Calculated properties

Within r2SCAN+rVV10, a substrate-free Hf0.5Zr0.5O2 film 8 cation layers thick, cut parallel to the (100) plane of the tetragonal P42/nmc crystal (alternating Hf/Zr planes, NH replacing O at a coverage of 1 per 37 Å² per side, indexed to a 3.6 × 3.6 × 5.2 Å cell) (remark: not checked against measurements; it may have no barrier to the lower form; only metastable) is found to have a surface formation energy (mean of both faces, relative to the crystal and free NH3 and H2O at 0 K) of 2.28 J/m^2, an energy above the monoclinic bulk (space group P21/c), with NH3 and H2O referenced to the free molecules at 0 K of 753.2 meV per cation and an energy relative to the most stable structure found for this film of 45 meV per cation.

a polar o-phase (Pca21) ZrO2 (010) film with 2 layers of metal ions and vacuum on both sides (polar along c, both faces bare) was studied in r2SCAN on r2SCAN+rVV10 geometries (remark: not checked against measurements; it may have no barrier to the lower form; only metastable), where its surface formation energy (mean of both faces) equals 1.71 J/m^2 and its total energy relative to the bulk m-phase (P21/c) equals 1481.0 meV per cation.

a free-standing (100) slab of antipolar orthorhombic (Pbca) HfO2 with 5 cation layers (indexed with a = 10.0 Å, b = 5.2 Å, c = 5.0 Å, no adsorbates) was studied in HSE06 on r2SCAN+rVV10 geometries (remark: not checked against measurements; it may have no barrier to the lower form; only metastable), where its surface formation energy (mean of both faces) equals 2.00 J/m^2, its total energy relative to the bulk m-phase (P21/c) equals 714.2 meV per cation and its magnitude of the vacuum-level step across the film equals 0.26 eV.